First-principles data

| Compound | Symmetry | System | Functional | E_vac − EF [eV] |
|---|---|---|---|---|
| Hf3Ti2Ge3 | P63/mcm | (10-12) surface | PBEsol | 4.1 |
| Al16Nb6Pd7 | Fm-3m, #225 | (100) face | r2SCAN+rVV10 | 4.6 |